First-principles data

PBEsol ΔSCF on r²SCAN+rVV10 geometries run on bare m-ZrO2(-111) surface, Si atom (in SiH3; bonded to 3 H, and to O of the surface) of reacted SiH4 (split into SiH3 (on O) and H (on Zr)), adsorbed at an areal density of 0.75/nm² (remark: its lab check passed, but had no case like this; other products may be lower) finished: Si 2p3/2 binding energy (referenced to the vacuum level of the adsorbate-free surface, calibrated to one measured line) = 105.64 eV
DFT (PBEsol) run on a single Cu adatom at a close-packed step of Cu(100) finished: adatom energy at the step bottom relative to the terrace = -0.446 eV
a mean-field microkinetic model on optB88-vdW//rev-vdW-DF2 (worse than guessing on published processes) run on thermal Ru ALD on Ru(0001) using (ethylbenzene)(1,3-butadiene)Ru(0) and O2, doses: 10 Pa for 2 s then 100 Pa for 10 s, with 5 s purges, PhEt: ethylbenzene (remark: this model missed its lab check; the precursor already loosens a ligand as it lands; the model has no sink for the precursor's carbon, so any that stays limits growth; self-limited growth, with solid RuO2 favoured; may be a numerical spike) finished: net areal density of Ru atoms added per cycle at 300 °C = 2.4 atoms/nm²
scalar-relativistic Hartree-Fock run on an isolated pair of neutral Cu and Ba atoms, lowest electronic state found, head-on collision, by centre-of-mass energy (remark: not checked against measurements) finished: r_min at 3000 eV = 0.4596 Å
DFT (PBEsol) run on polar orthorhombic (Pca21) ZrO2 with Ce on 12.5% of the cation sites, (111) film with ε_xx = ε_yy = -2% in the film plane, one quasirandom Zr28Ce4O64 supercell, monodomain, index 1 for the long axis, index 3 for the polarization direction relative to fluorite (remark: not checked against measurements) finished: piezoelectric strain coefficient d33,f of a clamped thin film, normal to the film plane = -4.74 pm/V
DFT (PBEsol) run on Pd2PbBi (space group Cm), after r2SCAN structural relaxation, unit cell with c < a < b finished: resistivity-mean free path product ρλ in the constant-λ approximation (from the orientationally averaged conductivity) = 19.4 ×10⁻¹⁶ Ω m²
DFT (r2SCAN) run on amorphous InGaZnO4 of low density (4.75 g/cm³), O atom (bonded to 2 Ga and 2 Zn; to 2 Ga and 1 Zn without the defect; 3.43 Å from the defect) at interstitial H (charge -1; as a hydroxyl; nearest metals Ga at 2.4 Å, Zn at 2.5 Å, In at 2.5 Å, Zn at 3.0 Å and In at 3.0 Å) (remark: such values missed their lab check; a learned potential made the glass; it may ionize in a larger cell; metals trap two of the electrons, and in HSE06 such forms are almost never as stable as charge +1) finished: C_Q(¹⁷O) = -2.72 MHz, asymmetry parameter η of the electric field gradient tensor = 0.89
HSE06-D3(BJ)//r²SCAN+rVV10 run on hydroxylated hexagonal La2O3(0001), with 10.0 OH per nm², reaction aniline → NHPh* + H* (by N-H scission), 1.20 nm² cell (remark: r2SCAN+rVV10 missed its lab check on barriers; the slab has a lower form; the surface has many forms, and lower ones may exist) finished: transition-state energy relative to the separated reactants = -0.94 eV
DFT (r2SCAN) run on oxygen vacancy (V_O) close to the interface between amorphous Al2O3 and amorphous In3GaZn2O8, 2.6 Å into the amorphous In3GaZn2O8 from interface 1, total charge +1, reaction: H in the O vacancy → the vacancy + H on a nearby anion (remark: one path at one site in one model; an end point may not be fully relaxed; may include a change elsewhere in the stack; more than one step, with one saddle converged; the path dips below its end; the products have a lower arrangement; not checked against measurements) finished: reverse reaction barrier = 1.13 eV
scalar-relativistic r²SCAN run on neutral Ag atom interacting with a neutral Te atom in vacuum, lowest-energy state found, with respect to the isolated atoms (remark: not checked against measurements) finished: V(r = 2.4 Å) = -2.019 eV
LAK + Landauer transport run on C at the asymmetric 35.4° grain boundary (1 -4 1)/(-11 -4 5) (Σ27) in bcc Mo, lowest configuration found in the search, areal density 3.17 solute atoms/nm² (remark: the same calculation in r2SCAN missed its lab check on pure metals' clean boundaries; the solute changed the boundary's structure) finished: segregation-induced change in GB specific resistance = 0.122 fΩ m², specific resistance = 1.12 fΩ m², mean electron reflectance with the (1 -4 1) grain as the incident side = 57.2 %, mean electron reflectance with the (-11 -4 5) grain as the incident side = 56.4 %, Landauer–Büttiker conductance per unit area = 0.5080 ×10¹⁵ S/m²
RPBE//rev-vdW-DF2 run on CHCCHCHCHC adsorbed on Ru/Si-terminated CsCl-type RuSi(110) (remark: the same calculation in rev-vdW-DF2 missed its lab check) finished: formation energy w.r.t. CH4(g) + H2(g) = 9.51 eV